Simulation summary

DFT-r2SCAN predicts that monoclinic Au8Sn3Bi3 (C2/m, monoclinic) has a bulk resistivity times mean free path along the axis where the product is largest of 34.8 ×10⁻¹⁶ Ω m².